Within HSE12, a neutral Se vacancy (next to 3 Sb) in a sheet of InSbSSe2 (35-atom cell) (remark: doubtful) is found to have an electron affinity χ of 4.3 eV.
A Ti_Zr (q = 0) center in zirconium titanium nickel antimonide Zr₂TiNi₄Sb₄ (I4̄2m) (33-atom supercell, referenced to the pure elements) was studied in HSE06 (remark: doubtful: it includes the strain energy of another functional's geometry), where its ΔE_f equals 0.5 eV.
MnIn (P4/mmm) was studied in HSE06, where its magnetic moment equals 2.2 Bohr magnetons per atom.
An atomically thin sheet of S4 Te1 Zr1 (C2/m) (thickness of 2 layers) was studied in HSE06+D3, where its calculated direct gap E_g,dir equals 1.681 eV.